Q: What does r2SCAN meta-GGA give for a (100)-oriented IrTi3Sr4O12 surface (space group #83) (top layer 2 O, then Sr2Ti2O2 and, on the other side, top layer 2 O, then Sr2TiIrO2)?
A: The avg. surface energy γ_s is 1.32 J m-2 and the mean tensile surface stress averaged over in-plane directions is 0.6 N/m.

Task: estimate the r2SCAN meta-GGA result for a (311)-oriented Cr4AlSe8 surface (space group #216) (top layer Cr, then 2 Se (out of 3 Se) and Cr and, on the other side, top layer Se (out of 3 Se), then Se, Al and 2 Cr).
Answer: avg. surface energy γ_s 0.47 J m-2 and mean tensile surface stress averaged over in-plane directions 0.6 N/m

Q: What does r2SCAN meta-GGA give for a (110)-oriented stannite GaZn2CuSe4 surface (top layer Zn2Se2, then CuGaSe2 and, on the other side, top layer CuGaSe2, then Zn2Se2)?
A: The avg. surface energy γ_s is 0.43 J m-2 and the mean tensile surface stress averaged over in-plane directions is 0.4 N/m.

Q: What does r2SCAN meta-GGA give for a (11-20)-oriented Al3Ni2Y surface (space group #191) (top layer Y3Ni2Al, then 2 Al and, on the other side, top layer 2 Al, then Al)?
A: The avg. surface energy γ_s is 1.77 J m-2 and the mean tensile surface stress averaged over in-plane directions is 1.2 N/m.